Computed values

MnB2 (P6/mmm), neutral B vacancy, 24-atom cell; GGA-PBEsol; electronic density of states near the Fermi level (within about 0.4 eV) 0.342 states/eV per atom; net spin magnetization integrated over the cell 0.000 μB; largest local magnetic moment (spin contribution) 2.029 μB
orthorhombic titanium iridium oxide (TiIrO$_4$) (Cmmm, orthorhombic), Rh on the Ir site, 1 in every 4 substituted; vdW-DF-cx; electronic density of states near the Fermi level (within about 0.4 eV) 0.357 states/eV per atom
hexagonal lithium cobalt phosphide (LiCo$_6$P$_4$) (P$\bar{6}$m2, hexagonal); GGA-PBEsol; electronic density of states near the Fermi level (within about 0.4 eV) 0.605 states/eV per atom
TiMo3S8 (P-6m2); GFN1-xTB (tight binding) (remark: doubtful: it relaxed to a cell whose proportions differ from the given one's by over 8%); electronic density of states near the Fermi level (within about 0.4 eV) 0.252 states/eV per atom
tetragonal vanadium boride (V$_3$B$_2$) (P4/mbm, tetragonal), Ti on the vanadium site (6-fold site), 1 in every 18 substituted; GGA-PBEsol; electronic density of states near the Fermi level (within about 0.4 eV) 0.433 states/eV per atom
cubic ordered Hf$_{0.5}$Ti$_{0.5}$W$_2$ (F$\bar{4}$3m, cubic), neutral Hf-on-W antisite defect, 24-atom simulation cell; r²SCAN; electronic density of states near the Fermi level (within about 0.4 eV) 0.509 states/eV per atom
trigonal hafnium niobium tungsten nitride (Hf$_2$Nb$_3$WN$_6$) (P3m1, trigonal), vanadium on the W site, 1 in every 4 substituted; r²SCAN (remark: doubtful: the average over energy may be far from the value at the Fermi level itself, and can even change the other way); electronic density of states near the Fermi level (within about 0.4 eV) 0.317 states/eV per atom
monoclinic Ti$_5$NiBPbSi (Pm, monoclinic); GGA-PBEsol; electronic density of states near the Fermi level (within about 0.4 eV) 0.970 states/eV per atom; excess enthalpy over a mechanical mixture of Amm2 Ti$_5$NiBSi$_2$ and Amm2 Ti$_5$NiBPb$_2$ 16.64 meV atom⁻¹
stannite Cu2MnSnS4 (I-42m), Pd substituting for Cu, 25% Pd; r²SCAN; electronic density of states near the Fermi level (within about 0.4 eV) 0.252 states/eV per atom; degree of spin polarisation around E$_F$ 50.15 %; net spin magnetization integrated over the cell 8.882 μB; largest local magnetic moment (spin contribution) 4.094 μB
ε-Hf$_3$N$_2$, neutral N interstitial, 35-atom simulation cell; GGA-PBEsol; electronic density of states near the Fermi level (within about 0.4 eV) 0.326 states/eV per atom
rhombohedral molybdenum iridium oxide (Mo$_3$IrO$_8$) (R$\bar{3}$, rhombohedral); r²SCAN; electronic density of states near the Fermi level (within about 0.4 eV) 0.218 states/eV per atom; degree of spin polarisation around E$_F$ 85.28 %; largest local magnetic moment (spin contribution) 1.081 μB
VCo2NiSi2 (Pmn21); rVV10; electronic density of states near the Fermi level (within about 0.4 eV) 0.989 states/eV per atom
orthorhombic rhodium platinum oxide (RhPtO$_4$) (Cmmm, orthorhombic), In on the Rh site, 1 in every 4 substituted; GGA-PBEsol; electronic density of states near the Fermi level (within about 0.4 eV) 0.504 states/eV per atom
CSi3 (P21/m); DFT-LDA; electronic density of states near the Fermi level (within about 0.4 eV) 0.195 states/eV per atom; highest Γ-point phonon frequency of the simulation cell 828.6 1/cm
rhombohedral titanium aluminum carbide (Ti$_5$Al$_2$C$_3$) (R$\bar{3}$m, rhombohedral); r²SCAN; electronic density of states near the Fermi level (within about 0.4 eV) 0.324 states/eV per atom
rhodplumsite (Pb$_2$Rh$_3$S$_2$); DFT-LDA; electronic density of states near the Fermi level (within about 0.4 eV) 0.514 states/eV per atom